First-principles data

OFR2 predicts that BaCu4As2 (Cmmm) (at 5 GPa) has a theoretical energy band gap of 0.00 eV.
HISS predicts that FeIr2Rh (I-4m2) has a theoretical energy band gap of 0.00 eV.
PBEsol+SOC predicts that cubic Ca2Sn (Fm-3m) (uniaxial strain ε = -1% along [001]) has a theoretical energy band gap of 0.51 eV. Measurements on unstrained Ca2Sn (Pnma) find a band gap of 0.9 eV (298 K).
PBE0-1/3+SOC predicts that K2PtTe2 (Cmc21) has a theoretical energy band gap of 2.98 eV.